DFT results

the A15 W (110) surface (15.1 Å slab) was studied in DFT (r2SCAN), where its calculated band gap equals 0.0 eV. In experiments on bulk W (β, Pm-3n), the band gap is 0 eV (a metal, no gap).